Crystal; Symmetry; Theory; V/N [Å³ per atom]
rhombohedral Li2TaNbS6; R-3; PBEsol; 18.4